Computed values

crystal, space group, method, formation enthalpy [eV per atom]
RbTe3, Cmcm, r2SCAN+rVV10, -0.5